Computed values

* gas-phase reaction GeMe3(NMe2) → GeMe3 + NMe2: CCSD(T)//PBE0-D3(BJ) (remark: not checked against measurements) DH_298 (bond dissociation enthalpy) 325.8 kJ/mol
* gas-phase reaction WO(OiPr)4 → WO(OiPr)3 + OiPr: ωB97M(2)//PBE0-D3(BJ) (remark: not checked against measurements) DH_298 (bond dissociation enthalpy) 384.3 kJ/mol
* gas-phase reaction Ge(iBu)Cl3 → GeCl3 + iBu: ωB97M(2)//PBE0-D3(BJ) DH_298 (bond dissociation enthalpy) 333.5 kJ/mol
* gas-phase reaction BEt2 → BEt + Et: CCSD(T)//PBE0-D3(BJ) (remark: not checked against measurements) DH_298 (bond dissociation enthalpy) 290.6 kJ/mol
* gas-phase reaction BiH2(OMe) → BiH2 + OMe: PBE0-D3(BJ) (remark: not checked against measurements) DH_298 (bond dissociation enthalpy) 215.1 kJ/mol, entropy of reaction at 298 K and 1 bar 158 J/(mol K)
* gas-phase reaction Ga(Me-amd)3 → Ga(Me-amd)2 + Me-amd, Me-amd: N,N'-dimethylacetamidinato: r²SCAN-D4//PBE0-D3(BJ) (remark: not checked against measurements) DH_298 (bond dissociation enthalpy) 332.9 kJ/mol
* the gas-phase reaction TiMe(OMe)3 → Ti(OMe)3 + Me: ωB97M(2)//PBE0-D3(BJ) DH_298 (bond dissociation enthalpy) 241.9 kJ/mol
* gas-phase reaction GeCl3(OMe) → GeCl3 + OMe: ωB97M-V//PBE0-D3(BJ) (remark: not checked against measurements) DH_298 (bond dissociation enthalpy) 347.6 kJ/mol, ΔG$_{rxn}$ at 298 K and 1 bar 297 kJ/mol, ΔG$_{rxn}$ at 500 K and 1 bar 261 kJ/mol, ΔG$_{rxn}$ at 700 K and 1 bar 226 kJ/mol
* gas-phase reaction W(OiPr)5 → W(OiPr)4 + OiPr: ωB97M(2)//PBE0-D3(BJ) (remark: not checked against measurements) DH_298 (bond dissociation enthalpy) 330.9 kJ/mol
* gas-phase reaction HfF3Cl → HfF2Cl + F: PBE0-D3(BJ) (remark: not checked against measurements) DH_298 (bond dissociation enthalpy) 647.8 kJ/mol, entropy of reaction at 298 K and 1 bar 146 J/(mol K)
* gas-phase reaction BMe(OMe)2 → B(OMe)2 + Me: ωB97M(2)//PBE0-D3(BJ) (remark: not checked against measurements) DH_298 (bond dissociation enthalpy) 448.4 kJ/mol
* gas-phase reaction SeH(OEt) → SeH + OEt: ωB97M-V//PBE0-D3(BJ) (remark: not checked against measurements) DH_298 (bond dissociation enthalpy) 206.1 kJ/mol, ΔG$_{rxn}$ at 298 K and 1 bar 160 kJ/mol, ΔG$_{rxn}$ at 500 K and 1 bar 128 kJ/mol, ΔG$_{rxn}$ at 700 K and 1 bar 96 kJ/mol
* gas-phase reaction BaI2 → BaI + I: ωB97M(2)//PBE0-D3(BJ) (remark: not checked against measurements) DH_298 (bond dissociation enthalpy) 356.2 kJ/mol
* the gas-phase reaction InCl2(hfac) → InCl2 + hfac, hfac: hexafluoroacetylacetonato: PBE0-D3(BJ) (remark: not checked against measurements) DH_298 (bond dissociation enthalpy) 354.2 kJ/mol, entropy of reaction at 298 K and 1 bar 213 J/(mol K)
* the gas-phase reaction MoCl6 → MoCl5 + Cl: ωB97M-V//PBE0-D3(BJ) DH_298 (bond dissociation enthalpy) 90.9 kJ/mol, ΔG$_{rxn}$ at 298 K and 1 bar 45 kJ/mol, ΔG$_{rxn}$ at 500 K and 1 bar 13 kJ/mol, ΔG$_{rxn}$ at 700 K and 1 bar -19 kJ/mol
* gas-phase reaction SnH3(iPr) → SnH3 + iPr: ωB97M-V//PBE0-D3(BJ) DH_298 (bond dissociation enthalpy) 252.7 kJ/mol, ΔG$_{rxn}$ at 298 K and 1 bar 201 kJ/mol, ΔG$_{rxn}$ at 500 K and 1 bar 166 kJ/mol, ΔG$_{rxn}$ at 700 K and 1 bar 131 kJ/mol
* gas-phase reaction MoF5I → MoF5 + I: PBE0-D3(BJ) DH_298 (bond dissociation enthalpy) 61.9 kJ/mol, entropy of reaction at 298 K and 1 bar 149 J/(mol K)
* gas-phase reaction GaCl3(NCMe) → GaCl3 + MeCN, NCMe: acetonitrile: ωB97M-V//PBE0-D3(BJ) (remark: this method missed its lab check) DH_298 (bond dissociation enthalpy) 84.5 kJ/mol, ΔG$_{rxn}$ at 298 K and 1 bar 44 kJ/mol, ΔG$_{rxn}$ at 500 K and 1 bar 14 kJ/mol, ΔG$_{rxn}$ at 700 K and 1 bar -16 kJ/mol
* gas-phase reaction Nb(OiPr)5 → Nb(OiPr)4 + OiPr: r²SCAN-D4//PBE0-D3(BJ) (remark: not checked against measurements) DH_298 (bond dissociation enthalpy) 379.5 kJ/mol
* gas-phase reaction ScCl2(OSiMe3) → ScCl2 + OSiMe3: r²SCAN-D4//PBE0-D3(BJ) (remark: not checked against measurements) DH_298 (bond dissociation enthalpy) 544.0 kJ/mol
* the gas-phase reaction Ir(allyl)(chd) → Ir(allyl) + chd, chd: 1,3-cyclohexadiene: CCSD(T)//PBE0-D3(BJ) (remark: not checked against measurements) DH_298 (bond dissociation enthalpy) 313.6 kJ/mol
* gas-phase reaction AlH2Et → AlH2 + Et: r²SCAN-D4//PBE0-D3(BJ) (remark: not checked against measurements) DH_298 (bond dissociation enthalpy) 290.0 kJ/mol
* gas-phase reaction GeH3(OMe) → GeH2(OMe) + H: ωB97M(2)//PBE0-D3(BJ) DH_298 (bond dissociation enthalpy) 349.0 kJ/mol
* gas-phase reaction CF3I → CF3 + I: ωB97M-V//PBE0-D3(BJ) DH_298 (bond dissociation enthalpy) 218.0 kJ/mol, ΔG$_{rxn}$ at 298 K and 1 bar 177 kJ/mol, ΔG$_{rxn}$ at 500 K and 1 bar 149 kJ/mol, ΔG$_{rxn}$ at 700 K and 1 bar 122 kJ/mol
* the gas-phase reaction Zn(CF3)Cl → ZnCl + CF3: CCSD(T)//PBE0-D3(BJ) (remark: the same calculation in ωB97M-V missed its lab check) DH_298 (bond dissociation enthalpy) 308.9 kJ/mol
* the gas-phase reaction GeCl3(NMe2) → GeCl3 + NMe2: r²SCAN-D4//PBE0-D3(BJ) (remark: not checked against measurements) DH_298 (bond dissociation enthalpy) 268.7 kJ/mol
* gas-phase reaction Ti(NEt2)(OMe)3 → Ti(NEt2)(OMe)2 + OMe: ωB97M(2)//PBE0-D3(BJ) (remark: not checked against measurements) DH_298 (bond dissociation enthalpy) 402.9 kJ/mol
* gas-phase reaction SnCl4(NH3) → SnCl4 + NH3: ωB97M-V//PBE0-D3(BJ) (remark: not checked against measurements) DH_298 (bond dissociation enthalpy) 61.5 kJ/mol, ΔG$_{rxn}$ at 298 K and 1 bar 22 kJ/mol, ΔG$_{rxn}$ at 500 K and 1 bar -6 kJ/mol, ΔG$_{rxn}$ at 700 K and 1 bar -32 kJ/mol
* gas-phase reaction PbBr → Pb + Br: ωB97M(2)//PBE0-D3(BJ) (remark: spin-orbit coupling is treated only roughly) DH_298 (bond dissociation enthalpy) 260.3 kJ/mol
* gas-phase reaction NbF4(OEt) → NbF4 + OEt: CCSD(T)//PBE0-D3(BJ) (remark: not checked against measurements) DH_298 (bond dissociation enthalpy) 392.6 kJ/mol
* gas-phase reaction TaF4(NMe2) → TaF4 + NMe2: ωB97M-V//PBE0-D3(BJ) (remark: not checked against measurements) DH_298 (bond dissociation enthalpy) 352.5 kJ/mol, ΔG$_{rxn}$ at 298 K and 1 bar 297 kJ/mol, ΔG$_{rxn}$ at 500 K and 1 bar 259 kJ/mol, ΔG$_{rxn}$ at 700 K and 1 bar 222 kJ/mol
* gas-phase reaction Zr(allyl)(NMe2)3 → Zr(NMe2)3 + allyl: ωB97M-V//PBE0-D3(BJ) (remark: not checked against measurements) DH_298 (bond dissociation enthalpy) 275.2 kJ/mol, ΔG$_{rxn}$ at 298 K and 1 bar 223 kJ/mol, ΔG$_{rxn}$ at 500 K and 1 bar 187 kJ/mol, ΔG$_{rxn}$ at 700 K and 1 bar 152 kJ/mol